Compound & System & Functional & Remark & Result \\
\hline
H-free amorphous silicon oxycarbide with 9 at.% C (Si42C10O64 model) & one Kr atom, most favorable site in one cell, center to nearest glass atom 3.49 Å before insertion, shortest contact after insertion 3.49 Å for Kr–O, no thermal motion & r2SCAN+rVV10 & the glass is a bond-switching model & krypton partial charge from Bader analysis 0.01 e; max. glass-atom displacement 0.01 Å; strain energy stored in the glass 0.00 eV \\
Ta-N bond-breaking reaction in wet etching of an oxidized tantalum nitride surface (modeled as the cluster TaO(OH)2-NHTaO(OH)2) by aqueous HF2⁻ & plus 3 explicit H2O, etchant conc. 1 M, route beginning with attachment of the incoming group to the metal & PBE0-D3(BJ)/SMD//B3LYP-D4 & this method missed its lab check; includes the metal's uptake of water; the metal may hold too few waters; forms with a further bridge, which can be much lower, were left out & G_rel of the reactant complex (RC) at 25 °C, with the infinitely separated reactants set to zero -84.3 kJ mol⁻¹; G(TS1) − G(separated reactants) for Ta–F bond formation with H transfer at 25 °C -58.9 kJ mol⁻¹; Gibbs free energy change from the separated reactants to the bond-intact intermediate bearing a new non-water ligand on the metal center at 25 °C -124.0 kJ mol⁻¹; Gibbs free energy of TS2 (Ta–N bond cleavage with H transfer) relative to the separated reactants at 25 °C -86.8 kJ mol⁻¹; Gibbs energy ΔG of the post-reactive complex relative to the reactants at infinite separation (25 °C) -180.6 kJ mol⁻¹ \\
amorphous SiO2 with 4.1 OH per nm² & RuO4 adsorbed on a full inhibitor layer of butanoic acid (bound by nPrCOOH + OH* → C4H7O2* + H2O; 3.4 per nm²), 1.45 nm² cell & rev-vdW-DF2//r2SCAN+rVV10 & not checked against measurements; one patch of a glass that a learned potential made; the slab has a lower form & molecular adsorption energy (negative if bound) -0.41 eV \\
m-zirconia & Sb at the Zr position, lowest-energy configuration for each charge state & r²SCAN & not checked against measurements & lowest eigenvalue of the elastic dipole tensor in charge state +1, with the Fermi level at the VBM (positive for lattice expansion) -8.0 eV; median eigenvalue of Pij for q = +1 and EF = Ev (positive = lattice expansion) -1.4 eV; P_max(q = +1, EF = E_VBM), largest eigenvalue of the elastic dipole tensor (positive = expansion) 5.6 eV \\